Computed values

crystal & space group & functional & result \\
\hline
FeOF & #84 & r2SCAN+U shifted to the HSE06 gap & photon energy at which the direct absorption coefficient reaches 1 μm⁻¹ 3.89 eV; calculated optical absorption onset relative to Eg 0.10 eV; photon energy at which the direct absorption coefficient reaches 10 μm⁻¹ 4.02 eV; direct optical absorption coefficient α at λ = 589 nm 0.00 per μm; theoretical maximum power conversion efficiency of a 0.5 μm thick solar cell from direct absorption 0.1 % \\
Sr2AgSn & #123 & DFT-r2SCAN & main component Vzz of the EFG tensor at Sn -20.8 ×10²¹ V/m²; tin electric field gradient (EFG) asymmetry parameter 0.00 \\
haydeeite (Cu3Mg(OH)6Cl2) & - & r2SCAN+U+rVV10 & Cu 3d electron count per atom (filled states) 9.2; occupied Cu 3d band centre relative to the VBM -3.42 eV; O 2p electron count per atom (filled states) 5.2; occupied O 2p band centre relative to the VBM -4.03 eV; H 1s electron count per atom (filled states) 0.3; occupied H 1s band centre relative to the VBM -6.43 eV \\
BaAu2AsSe4 & #23 & r2SCAN+rVV10 & B0 33 GPa \\
LaTi2Sn & #63 & DFT-r2SCAN & La-5d N(EF) per eV per La atom 0.37; La-4f N(EF) per eV per La atom 0.046; Ti-3d N(EF) per eV per Ti atom 0.50; Sn-5s N(EF) per eV per Sn atom 0.012; Sn-5p N(EF) per eV per Sn atom 0.37 \\
Cu3Si & Pmmm & DFT-r2SCAN & imaginary part of the interband dielectric function at 0.5 eV 41; imaginary part of the interband dielectric function at 0.75 eV 46; imaginary part of the interband dielectric function at 1 eV 32; imaginary part of the interband dielectric function at 1.25 eV 22; imaginary part of the interband dielectric function at 1.5 eV 20; imaginary part of the interband dielectric function at 2 eV 14 \\
K2Cd(N3)4 & #12 & DFT-r2SCAN & splitting of the top two valence bands 0.09 eV \\
CrRh6Ir2 & #12 & DFT-r2SCAN & Bader partial charge averaged over Cr sites 1.03 e; Bader partial charge averaged over Rh sites -0.06 e; Bader partial charge averaged over Ir sites -0.33 e \\
CrFeNi2 & I-4m2 & DFT-r2SCAN & Bader partial charge averaged over Cr sites 0.72 e; Bader partial charge averaged over Fe sites 0.17 e; Bader partial charge averaged over Ni sites -0.45 e \\
ZrCuAg2 & #25 & DFT-r2SCAN & Zr-4d N(EF) per eV per Zr atom 1.01; Cu-3d N(EF) per eV per Cu atom 0.096; Ag-4d N(EF) per eV per Ag atom 0.039 \\
Li4SmEr3Se8 & #166 & DFT-r2SCAN & distance to the convex hull 3 meV atom⁻¹; calculated density 5.91 g/cm³ \\
SrMgAl & #74 & DFT-r2SCAN & Bader partial charge averaged over Sr sites 1.20 e; Bader partial charge averaged over Al sites -1.86 e \\
Na2SrThF8 & #119 & DFT-HSE06 & calculated VBM–CBM gap 9.0 eV \\
C13H8BrNOS & P21 & r2SCAN+rVV10 & modulus of elasticity in shear 4.8 GPa; elastic modulus 12.5 GPa; Poisson's ratio (μ) 0.31; calculated density 1.84 g/cm³; B 10.7 GPa; universal anisotropic index 1.9 \\
Sr2CaBiO6 & #148 & DFT-r2SCAN & minimum Bi–O interatomic distance 2.09 Å; minimum Ca–O interatomic distance 2.29 Å; minimum Sr–O interatomic distance 2.50 Å \\
Y4PdSn3 & Pmm2 & DFT-r2SCAN & Sn 5p electron count per atom (filled states) 3.0; occupied Sn 5p band center relative to the Fermi level -2.33 eV \\
Hf2FeCoPt2Al2 & P-4m2 & DFT-r2SCAN & average Bader volume per Hf atom 12.4 Å3; average Bader volume per Fe atom 15.2 Å3; average Bader volume per Co atom 15.3 Å3; average Bader volume per Pt atom 25.9 Å3; average Bader volume per Al atom 7.7 Å3 \\
Y2FeCrO6 & #14 & DFT-HSE06 & max. abs. magnetic moment per Fe atom (within atomic spheres) 4.02 μB; max. abs. magnetic moment per Cr atom (within atomic spheres) 2.38 μB \\
C26H42Si2 & #2 & r2SCAN+rVV10 & Si 3p electron count per atom (filled states) 2.0; occupied Si 3p band centre relative to the VBM -4.28 eV; C 2p electron count per atom (filled states) 3.3; occupied C 2p band centre relative to the VBM -4.23 eV; H 1s electron count per atom (filled states) 0.7; occupied H 1s band centre relative to the VBM -4.72 eV \\
NaPdSnO4 & #74 & DFT-r2SCAN & average volume per atom 13 Å³ per atom \\
C18H22Cl4N10O3Re2 & #12 & r2SCAN+rVV10 shifted to the HSE06 gap & calculated optical absorption onset relative to Eg 0.02 eV; photon energy at which the direct absorption coefficient reaches 10 μm⁻¹ 4.32 eV; direct optical absorption coefficient α at λ = 589 nm 0.00 per μm; theoretical maximum power conversion efficiency of a 0.5 μm thick solar cell from direct absorption 2.0 % \\
CoGeF6 & R-3 & GW (G₀W₀@r2SCAN) & calculated VBM–CBM gap 6.6 eV \\
Pr2Pd2O5 & #84 & DFT-r2SCAN & valence-band hole effective mass within the ab plane 7.4 mₑ; c-axis hole effective mass 3.6 mₑ \\
BaSrGaAl & #38 & DFT-r2SCAN & formation energy per atom -0.3 eV per atom \\